Calculated properties

Task: estimate the r2SCAN on HSE06 geometries result for Al on Ge's site next to P on Ge's site in alpha-quartz GeO2 (P3121) (charge +1, spin 1/2, about C1 symmetry, nucleus: Ge with 4 O at 1.73 to 1.75 Å, 3.99 Å from the atom with the most spin) (remark: HSE06, which gave the structure, may spread the hole too far).
Answer: quadrupole coupling eQVzz/h of ⁷³Ge 12.0 MHz and net spin on the atom (in its Voronoi cell) -0.002 electrons